Simulation summary

At the optB86b-vdW on r2SCAN geometries level, vacancy-mediated yttrium diffusion in hafnium monocarbide in Fm-3m, cubic (substitutional on the Hf site, paired with a Hf vacancy, chemical potentials limited by the elemental phases or spontaneous vacancy formation, competing compounds neglected) (remark: the same calculation in r2SCAN missed its lab check; a lower path may be missing; diffusion in real samples may be far faster) shows an activation energy of diffusion with equilibrium vacancies (Hf-rich) of 12.67 eV and an activation energy of diffusion with equilibrium vacancies (C-rich) of 11.26 eV.